r2SCAN gives SnMnAs₂ [No. 122] an energy of formation of -0.2 eV/atom.
r²SCAN+rVV10 predicts that LuLaSe₃ [No. 62] has an energy of formation of -2.2 eV/atom.